First-principles data

orthorhombic CoB (Pnma), +2.4% axial strain along [010] at fixed cross-section | PBE | energy relative to the unstrained structure: 6.011 meV atom⁻¹ | uniaxial stress (tension positive): 10.92 GPa
hexagonal LiMg$_{2}$ (P6$_{3}$/mmc), uniaxial strain ∥ [0001]: +2% | PBEsol | energy relative to the unstrained structure: 1.877 meV atom⁻¹ | uniaxial stress (tension positive): 1.447 GPa